InGa7N8 (Cm) / HSE06 hybrid DFT / assured DOS mass m_d* for holes from HSE06: 2.03 m0
ThPtSn (F-43m, no. 216) / HSE06 hybrid DFT / assured DOS mass m_d* for holes from HSE06: 0.75 m0
BiSe₂ (C2/m, no. 12) / HSE06 hybrid DFT / assured DOS mass m_d* for holes from HSE06: 0.61 m0 / mean intralayer hole effective mass with the HSE06 hybrid functional: 0.203 m0